Calculations on Al6 Co1 Ge2 in P-6, #174 (uniaxial strain ∥ [11-20]: -4.5%) with DFT-LDA yield a DOS within ~0.2 eV of EF of 0.377 states/eV per atom.